Simulation summary

perovskite KMgH3, (001) in-plane biaxial strain of +1.5% by DFT (PBEsol) → energy relative to the unstrained cell 1.013 meV/atom, mean in-plane stress, positive in tension 1.160 GPa